First-principles data

At the SevenNet-0 (machine-learned potential) level, Sr2Ge (P63/mmc) shows an incompressibility of 29 GPa.

At the GGA-PBE level, Tl<sub>3</sub>Cl<sub>2</sub>Br (P-6m2, no. 187) shows a single-crystal elastic constant C13 of 14.20 GPa, a single-crystal elastic constant C33 of 32.89 GPa and a single-crystal elastic constant C44 of 7.55 GPa.

According to PET-OMAD-S (machine-learned potential), Hf<sub>2</sub>TiO<sub>6</sub> (I4/mmm, no. 139) (at 8 GPa) has a V/N of 10 Å³/atom.

According to DFT-LDA, Nb<sub>2</sub>HfO<sub>6</sub> (P4<sub>2</sub>/mnm, no. 136) (remark: doubtful: it includes the strain energy of another functional's geometry) has a formation energy per atom of -3.3 eV atom⁻¹.